TaOsSb in F-43m, (110) surface, 10.9 Å film by DFT (PBEsol) => surface energy 2.19 J/m²